First-principles data

HfCoSi (Pnma) by optB88-vdW -> density of states within about 0.4 eV of the Fermi level 0.684 states/eV per atom
Ti2C (Pnma), (100) surface, 14.9 Å film by r2SCAN -> mean distance to the nearest neighbour 2.098 Å, distance between the film's outermost nuclei 14.08 Å, shortest distance between two atoms 2.029 Å
PbO2 (Pnma), Mn substituting for Pb, 1 in 8 by HSE06 -> density of states within about 0.4 eV of the Fermi level 0.040 states/eV per atom, spin polarisation near the Fermi level 49.31 %, net spin moment of the cell 3 μB, largest spin moment on one atom 2.720 μB
Cr8Ru5, film with its surfaces parallel to the (10-11) planes, thickness ≈ 8 Å, Mo substituted for the outermost Cr by HISS -> density of states within about 0.2 eV of the Fermi level 0.627 states/eV per atom
BaAgSeF (P4/nmm) by optPBE-vdW -> theoretical smallest direct gap 1.302 eV
Zn3Se2Te (Cc), (010) slab, slab thickness = 12.3 Å by r2SCAN -> ionization potential 5.74 eV
Fe5Si (Cmmm), (010) slab, slab thickness = 5.9 Å by r2SCAN -> net magnetic moment 2.24 μB per atom
SrAu4Sb (F-43m), neutral antisite antimony on the gold sublattice, 24 atoms/cell by r2SCAN -> mean outward shift of the defect site's first shell of neighbours 0.069 Å, largest shift of a host atom 0.347 Å
Co2NiSi3 (P-3m1) by PBEsol -> formation energy -0.49 eV per atom
K2WO3S (P-1), niobium at the tungsten position, 1-in-4 replacement by PBEsol -> net spin moment of the cell 1 μB, largest spin moment on one atom 0.399 μB
CrPt9Ga2 (P4/mmm), silicon at the gallium position, 1-in-8 replacement by r2SCAN -> substitution energy 0.21 eV
BaUTe4 (C2/m), (110) slab, slab thickness = 11.1 Å by PBEsol -> density of states within about 0.2 eV of the Fermi level 1.080 states/eV per atom, spin polarisation near the Fermi level 99.96 %, largest spin moment on one atom 2.164 μB
Ta2MoN3 (P-6m2), (11-20) slab, slab thickness = 5.8 Å by r2SCAN+rVV10 (remark: doubtful: it includes the strain energy of another functional's geometry) -> surface energy 3.10 J/m²
ScPdNi2 (P4/mmm) by PBEsol -> density of states within about 0.4 eV of the Fermi level 0.933 states/eV per atom, largest spin moment on one atom 0.233 μB
ordered Mg0.8Cd0.2Te (Cm), neutral magnesium vacancy (site 3 of 4), 30 atoms/cell by r2SCAN -> net spin moment of the cell 1.994 μB, largest spin moment on one atom 0.270 μB
Ba4Pd3 (I-43d), neutral Ba vacancy, 28-atom cell, Ba-rich by BEEF-vdW (remark: doubtful: it includes the strain energy of another functional's geometry) -> formation energy 1.34 eV
In7GaSe6S2 (P3m1) by HSE06+D3(BJ) -> theoretical widest gap near the Fermi level 1.240 eV, theoretical gap between filled and empty levels 1.240 eV
Na4InBr5, film with its surfaces parallel to the (100) planes, ≈14-Å-thick layer, film plane {310} in the underlying cubic frame, outermost Na exchanged for Li by r2SCAN -> ionization potential 4.56 eV
Sr2BN2F (Pnma), sodium at the strontium position (9-fold site), 1-in-16 replacement by r2SCAN (remark: doubtful: the moment doesn't fit the electron count, so bands are partly filled on this k-mesh) -> net spin moment of the cell 0.667 μB, largest spin moment on one atom 0.078 μB
Ti2In (I4/mmm) by SOGGA -> density of states within about 0.4 eV of the Fermi level 0.994 states/eV per atom
Li4NbSnF12 (C2/m) by EV93 (remark: doubtful: the average over energy may be far from the value at the Fermi level itself, and can even change the other way) -> density of states within about 0.4 eV of the Fermi level 0.458 states/eV per atom
ordered W0.8Mo0.2Si2 (C2/m), (001) slab, slab thickness = 14.8 Å by SCAN+rVV10 -> density of states within about 0.2 eV of the Fermi level 0.341 states/eV per atom
Zr6Sc2Si (Immm) by MACE-MPA-0 (machine-learned potential) -> volume 21.7 Å³ per atom
MnCoGe (P6_3/mmc), (10-10) slab, slab thickness = 3.5 Å by LDA -> density of states within about 0.2 eV of the Fermi level 1.117 states/eV per atom, spin polarisation near the Fermi level -48.89 %, largest spin moment on one atom 2.901 μB
Ti5Sn3 (P6_3/mcm), arsenic at the tin position, 16.7% As-doped by HISS -> density of states within about 0.4 eV of the Fermi level 0.476 states/eV per atom
ScInSe2 (R3m), (11-20) slab, slab thickness = 7.6 Å by r2SCAN -> electron affinity 3.90 eV
FrBrCl3 (P1), iodine at the chlorine position (site 5 of 6), 1-in-18 replacement by PBEsol -> theoretical widest gap near the Fermi level 2.281 eV, theoretical gap between filled and empty levels 2.281 eV
SrSnO3 (Imma) by mBJ -> theoretical widest gap near the Fermi level 3.437 eV, theoretical gap between filled and empty levels 3.437 eV [observed: SrSnO3 (perovskite, Pnma): optical gap 4.06 eV]
Ge5S2Se2Te (Cm) by SG4 (remark: doubtful: it includes the strain energy of another functional's geometry) -> formation energy -0.20 eV per atom
Li2HgSiSe4 (I-42m), neutral antisite mercury on the silicon sublattice, pure-element reservoirs, 32-atom supercell by TM (remark: doubtful: it includes the strain energy of another functional's geometry) -> formation energy 3.22 eV
RbMgCl3 (Pm-3m), Cu substituting for Mg, 1 in 7 by PBEsol+D3 (remark: doubtful: it includes the strain energy of another functional's geometry) -> substitution energy 5.11 eV
Ag12In2Sn (I4/m) by SCAN+rVV10 (remark: doubtful: it includes the strain energy of another functional's geometry) -> energy of mixing from Ag4In and Ag4Sn in the I4/m structure -1.057 meV/atom